Calculated properties

r²SCAN run on Na6MgScAl3SnO12 (space group C2) finished: mass density = 3.98 g/cm³, energy relative to competing phases = 47 meV/atom, E_coh = 5.12 eV per atom
r2SCAN+rVV10 run on AgCoP2S6 (space group C2) finished: compression modulus = 39 GPa
r²SCAN run on KNa3Nb2SbAsO12 (space group C2/m) finished: shear modulus μ = 82 GPa, modulus of elasticity in tension = 203 GPa
r²SCAN run on Sc5Pt26Te10 (space group I-4) finished: shear modulus μ = 29 GPa, modulus of elasticity in tension = 71 GPa